DFT results

According to PET-MAD, harmonic, on a structure that the potential relaxed and DFT didn't, PtSn3O5 (Cm) has a lowest zone-center optical phonon frequency (MLIP, imaginary shown as negative) of 11 cm^-1, a highest zone-centre mode wavenumber from an ML force field neglecting LO/TO splitting of 765 cm^-1, a lowest phonon frequency at cell-doubling wavevectors from a machine-learning potential (negative if imaginary) of -28 cm^-1, a wavenumber of the largest imaginary mode from a machine-learned force field (written as negative, 0 if absent) of -28 cm^-1 and a highest phonon wavenumber calculated with a machine-learning force field of 776 cm^-1.
At the PET-MAD, harmonic, on a structure that the potential relaxed and DFT didn't level, W2CuSn (P3) shows a lowest zone-center optical phonon frequency (MLIP, imaginary shown as negative) of 4 cm^-1, a highest zone-centre mode wavenumber from an ML force field neglecting LO/TO splitting of 259 cm^-1, a lowest phonon frequency at cell-doubling wavevectors from a machine-learning potential (negative if imaginary) of 2 cm^-1, a wavenumber of the largest imaginary mode from a machine-learned force field (written as negative, 0 if absent) of 0 cm^-1, a highest phonon wavenumber calculated with a machine-learning force field of 259 cm^-1 and an average vibrational frequency calculated with a machine-learned force field of 142 cm^-1.
At the PET-OMat, harmonic, on a structure that the potential relaxed and DFT didn't level, MgRu2O5 (Pmn21) shows a lowest zone-center optical phonon frequency (MLIP, imaginary shown as negative) of 20 cm^-1, a highest zone-centre mode wavenumber from an ML force field neglecting LO/TO splitting of 676 cm^-1, a lowest phonon frequency at cell-doubling wavevectors from a machine-learning potential (negative if imaginary) of 10 cm^-1, a wavenumber of the largest imaginary mode from a machine-learned force field (written as negative, 0 if absent) of 0 cm^-1, a highest phonon wavenumber calculated with a machine-learning force field of 676 cm^-1 and an average vibrational frequency calculated with a machine-learned force field of 392 cm^-1.
According to a learned potential, harmonic, on a structure that the potential relaxed and DFT didn't, InGeSb (No. 143) has a lowest zone-center optical phonon frequency (MLIP, imaginary shown as negative) of 14 cm^-1, a highest zone-centre mode wavenumber from an ML force field neglecting LO/TO splitting of 299 cm^-1, a lowest phonon frequency at cell-doubling wavevectors from a machine-learning potential (negative if imaginary) of 8 cm^-1, a wavenumber of the largest imaginary mode from a machine-learned force field (written as negative, 0 if absent) of 0 cm^-1, a highest phonon wavenumber calculated with a machine-learning force field of 300 cm^-1 and an average vibrational frequency calculated with a machine-learned force field of 142 cm^-1.
According to PET-MAD, harmonic, on a structure that the potential relaxed and DFT didn't, palladium indium selenide (PdIn2Se4) (No. 14) has a lowest zone-center optical phonon frequency (MLIP, imaginary shown as negative) of 25 cm^-1, a highest zone-centre mode wavenumber from an ML force field neglecting LO/TO splitting of 246 cm^-1, a lowest phonon frequency at cell-doubling wavevectors from a machine-learning potential (negative if imaginary) of 10 cm^-1, a wavenumber of the largest imaginary mode from a machine-learned force field (written as negative, 0 if absent) of 0 cm^-1, a highest phonon wavenumber calculated with a machine-learning force field of 246 cm^-1 and an average vibrational frequency calculated with a machine-learned force field of 138 cm^-1.
At the PET-MAD, harmonic, on a structure that the potential relaxed and DFT didn't level, MoPNSe3 (No. 12) shows a lowest zone-center optical phonon frequency (MLIP, imaginary shown as negative) of 3 cm^-1, a highest zone-centre mode wavenumber from an ML force field neglecting LO/TO splitting of 1507 cm^-1, a lowest phonon frequency at cell-doubling wavevectors from a machine-learning potential (negative if imaginary) of 2 cm^-1, a wavenumber of the largest imaginary mode from a machine-learned force field (written as negative, 0 if absent) of 0 cm^-1, a highest phonon wavenumber calculated with a machine-learning force field of 1507 cm^-1 and an average vibrational frequency calculated with a machine-learned force field of 296 cm^-1.
At the PET-MAD, harmonic, on a structure that the potential relaxed and DFT didn't level, HfTi2N4 (R-3m) shows a lowest zone-center optical phonon frequency (MLIP, imaginary shown as negative) of 92 cm^-1, a highest zone-centre mode wavenumber from an ML force field neglecting LO/TO splitting of 821 cm^-1, a lowest phonon frequency at cell-doubling wavevectors from a machine-learning potential (negative if imaginary) of 31 cm^-1, a wavenumber of the largest imaginary mode from a machine-learned force field (written as negative, 0 if absent) of 0 cm^-1, a highest phonon wavenumber calculated with a machine-learning force field of 829 cm^-1 and an average vibrational frequency calculated with a machine-learned force field of 398 cm^-1.
According to a learned potential, harmonic, on a structure that the potential relaxed and DFT didn't, bismuth oxide (Bi2O3) (No. 8) has a lowest zone-center optical phonon frequency (MLIP, imaginary shown as negative) of 64 cm^-1, a highest zone-centre mode wavenumber from an ML force field neglecting LO/TO splitting of 517 cm^-1, a lowest phonon frequency at cell-doubling wavevectors from a machine-learning potential (negative if imaginary) of -43 cm^-1, a wavenumber of the largest imaginary mode from a machine-learned force field (written as negative, 0 if absent) of -81 cm^-1 and a highest phonon wavenumber calculated with a machine-learning force field of 603 cm^-1.
According to PET-MAD, harmonic, on a structure that the potential relaxed and DFT didn't, SnOS (No. 87) has a lowest zone-center optical phonon frequency (MLIP, imaginary shown as negative) of 83 cm^-1, a highest zone-centre mode wavenumber from an ML force field neglecting LO/TO splitting of 626 cm^-1, a lowest phonon frequency at cell-doubling wavevectors from a machine-learning potential (negative if imaginary) of 24 cm^-1, a wavenumber of the largest imaginary mode from a machine-learned force field (written as negative, 0 if absent) of 0 cm^-1, a highest phonon wavenumber calculated with a machine-learning force field of 634 cm^-1 and an average vibrational frequency calculated with a machine-learned force field of 285 cm^-1.
At the PET-OMat, harmonic, on a structure that the potential relaxed and DFT didn't level, cobalt aluminum telluride (Co5Al2Te3) (No. 164) shows a lowest zone-center optical phonon frequency (MLIP, imaginary shown as negative) of 3 cm^-1, a highest zone-centre mode wavenumber from an ML force field neglecting LO/TO splitting of 384 cm^-1, a lowest phonon frequency at cell-doubling wavevectors from a machine-learning potential (negative if imaginary) of -85 cm^-1, a wavenumber of the largest imaginary mode from a machine-learned force field (written as negative, 0 if absent) of -85 cm^-1 and a highest phonon wavenumber calculated with a machine-learning force field of 418 cm^-1.
According to PET-MAD, harmonic, on a structure that the potential relaxed and DFT didn't, palladium silver germanide (Pd3AgGe) (No. 129) has a lowest zone-center optical phonon frequency (MLIP, imaginary shown as negative) of 66 cm^-1, a highest zone-centre mode wavenumber from an ML force field neglecting LO/TO splitting of 249 cm^-1, a lowest phonon frequency at cell-doubling wavevectors from a machine-learning potential (negative if imaginary) of 33 cm^-1, a wavenumber of the largest imaginary mode from a machine-learned force field (written as negative, 0 if absent) of 0 cm^-1, a highest phonon wavenumber calculated with a machine-learning force field of 249 cm^-1 and an average vibrational frequency calculated with a machine-learned force field of 142 cm^-1.
At the PET-MAD, harmonic, on a structure that the potential relaxed and DFT didn't level, YMo5 (P4/mmm) shows a lowest zone-center optical phonon frequency (MLIP, imaginary shown as negative) of 6 cm^-1, a highest zone-centre mode wavenumber from an ML force field neglecting LO/TO splitting of 237 cm^-1, a lowest phonon frequency at cell-doubling wavevectors from a machine-learning potential (negative if imaginary) of -25 cm^-1, a wavenumber of the largest imaginary mode from a machine-learned force field (written as negative, 0 if absent) of -25 cm^-1 and a highest phonon wavenumber calculated with a machine-learning force field of 237 cm^-1.
According to PET-OMat, harmonic, on a structure that the potential relaxed and DFT didn't, Y2CuHfO6 (Pbcn) has a lowest zone-center optical phonon frequency (MLIP, imaginary shown as negative) of 48 cm^-1, a highest zone-centre mode wavenumber from an ML force field neglecting LO/TO splitting of 700 cm^-1, a lowest phonon frequency at cell-doubling wavevectors from a machine-learning potential (negative if imaginary) of 29 cm^-1, a wavenumber of the largest imaginary mode from a machine-learned force field (written as negative, 0 if absent) of 0 cm^-1, a highest phonon wavenumber calculated with a machine-learning force field of 704 cm^-1 and an average vibrational frequency calculated with a machine-learned force field of 309 cm^-1.
According to PET-MAD, harmonic, on a structure that the potential relaxed and DFT didn't, palladium boride (Pd3B2) (No. 31) has a lowest zone-center optical phonon frequency (MLIP, imaginary shown as negative) of 11 cm^-1, a highest zone-centre mode wavenumber from an ML force field neglecting LO/TO splitting of 1434 cm^-1, a lowest phonon frequency at cell-doubling wavevectors from a machine-learning potential (negative if imaginary) of 5 cm^-1, a wavenumber of the largest imaginary mode from a machine-learned force field (written as negative, 0 if absent) of 0 cm^-1, a highest phonon wavenumber calculated with a machine-learning force field of 1434 cm^-1 and an average vibrational frequency calculated with a machine-learned force field of 291 cm^-1.
At the PET-MAD, harmonic, on a structure that the potential relaxed and DFT didn't level, intermetallic Ag3Sn5Bi2 (No. 156) shows a lowest zone-center optical phonon frequency (MLIP, imaginary shown as negative) of 3 cm^-1, a highest zone-centre mode wavenumber from an ML force field neglecting LO/TO splitting of 183 cm^-1, a lowest phonon frequency at cell-doubling wavevectors from a machine-learning potential (negative if imaginary) of -19 cm^-1, a wavenumber of the largest imaginary mode from a machine-learned force field (written as negative, 0 if absent) of -19 cm^-1 and a highest phonon wavenumber calculated with a machine-learning force field of 185 cm^-1.
According to PET-OMat, harmonic, on a structure that the potential relaxed and DFT didn't, rubidium samarium gallium hydride (RbSmGaH7) (No. 2) has a lowest zone-center optical phonon frequency (MLIP, imaginary shown as negative) of 14 cm^-1, a highest zone-centre mode wavenumber from an ML force field neglecting LO/TO splitting of 1825 cm^-1, a lowest phonon frequency at cell-doubling wavevectors from a machine-learning potential (negative if imaginary) of 6 cm^-1, a wavenumber of the largest imaginary mode from a machine-learned force field (written as negative, 0 if absent) of 0 cm^-1, a highest phonon wavenumber calculated with a machine-learning force field of 1827 cm^-1 and an average vibrational frequency calculated with a machine-learned force field of 680 cm^-1.